{"compound": "monoclinic HfO2", "space_group": "P2_1/c", "system": "interstitial Rh atom, charge +2, spin 1/2, about Ci symmetry, nucleus: O with 1 Rh at 2.00 Å and 3 Hf at 2.13 to 2.21 Å, 2.0 Å from the atom with the most spin, mean of 2 alike", "method": "r2SCAN on HSE06 geometries", "quadrupole coupling eQVzz/h of ¹⁷O [MHz]": -4.60, "net spin on the atom (in its Voronoi cell) [electrons]": 0.012}
{"compound": "rock-salt MgO", "system": "Mg-site Sc next to Mg-site Ti, charge +1, spin 1, about C2v symmetry, nucleus: O with 5 Mg at 2.10 to 2.13 Å and 1 Ti at 2.13 Å, 2.13 Å from the atom with the most spin, mean of 2 alike", "method": "r2SCAN on HSE06 geometries", "quadrupole coupling eQVzz/h of ¹⁷O [MHz]": 0.69, "net spin on the atom (in its Voronoi cell) [electrons]": 0.033}
{"compound": "m-ZrO2", "system": "Zr-site Bi, charge 0, spin 1/2, about C1 symmetry, nucleus: O with 3 Zr at 2.13 to 2.26 Å and 1 Bi at 2.35 Å, 2.35 Å from the atom with the most spin", "method": "r2SCAN on HSE06 geometries", "remark": "this charge is never the stable one", "quadrupole coupling eQVzz/h of ¹⁷O [MHz]": -2.05, "net spin on the atom (in its Voronoi cell) [electrons]": 0.061}
{"compound": "anatase TiO2", "space_group": "I4_1/amd", "system": "Ti-site Co, charge 0, spin 1/2, about C2v symmetry, nucleus: O with 1 Co at 1.92 Å and 2 Ti at 1.92 Å, 1.92 Å from the atom with the most spin", "method": "DD-PBE0 on HSE06 geometries", "remark": "a lower, rearranged state exists; the sign means little, as η is near 1", "quadrupole coupling eQVzz/h of ¹⁷O [MHz]": -4.12}
{"compound": "monoclinic Ga2O3", "system": "Ga-site Ca next to O-site Cl, charge +1, spin 1/2, on the O site with 3 Ga at a mean 1.91 Å and the Ga site with 6 O at a mean 2.00 Å, about C1 symmetry, nucleus: O with 3 Ga at 1.86 to 1.96 Å, 2.71 Å from the atom with the most spin", "method": "r2SCAN on HSE06 geometries", "quadrupole coupling eQVzz/h of ¹⁷O [MHz]": 6.23, "net spin on the atom (in its Voronoi cell) [electrons]": 0.068}
{"compound": "α-Al2O3", "space_group": "R-3c", "system": "Ge on Al's site next to Zn on Al's site, charge +1, spin 1/2, about C1 symmetry, nucleus: O with 3 Al at 1.85 to 1.95 Å and 1 Zn at 1.93 Å, 2.7 Å from the atom with the most spin", "method": "r2SCAN on HSE06 geometries", "quadrupole coupling eQVzz/h of ¹⁷O [MHz]": -3.65, "net spin on the atom (in its Voronoi cell) [electrons]": 0.142}
{"compound": "alpha-quartz SiO2", "space_group": "P3221", "system": "Ga on Si's site next to interstitial Li, charge -1, spin 1/2, about C1 symmetry, nucleus: O with 1 Si at 1.57 Å and 1 Ga at 1.88 Å, 1.88 Å from the atom with the most spin", "method": "PBEsol on HSE06 geometries", "remark": "this charge is never the stable one; the sign means little, as η is near 1", "quadrupole coupling eQVzz/h of ¹⁷O [MHz]": -3.08}
{"compound": "bixbyite In2O3", "space_group": "Ia-3", "system": "Os on In's site, charge +2, spin 3/2, on the In site with 6 O at a mean 2.18 Å, about S6 symmetry, nucleus: O with 4 In at 2.10 to 2.26 Å, 4.05 Å from the atom with the most spin, mean of 6 alike", "method": "r2SCAN on HSE06 geometries", "quadrupole coupling eQVzz/h of ¹⁷O [MHz]": -1.35, "net spin on the atom (in its Voronoi cell) [electrons]": 0.021}